DFT results

- 4H-SiC, Si-site Os, 4H polytype, charge +1, spin 1/2, on the quasi-cubic site of Si, about Cs symmetry, nucleus: C with 3 Si at 1.90 Å and 1 Os at 1.97 Å, 1.97 Å from the atom with the most spin: PBEsol on HSE06 geometries carbon-13 contact hyperfine coupling -6.02 MHz, axial component b of the carbon-13 hyperfine tensor (A∥ = a + 2b) 3.59 MHz, spin density integrated over the atom's Voronoi cell 0.037 electrons
- cubic diamond (C), Be–vacancy pair, charge +1, spin 1/2, about Cs symmetry, nucleus: C with 4 C at 1.54 to 1.56 Å, 2.43 Å from the atom with the most spin, mean of 2 alike: DD-PBE0 on HSE06 geometries (remark: may not be the lowest state of this charge) carbon-13 contact hyperfine coupling 13.3 MHz, axial component b of the carbon-13 hyperfine tensor (A∥ = a + 2b) 2.75 MHz, spin density integrated over the atom's Voronoi cell 0.020 electrons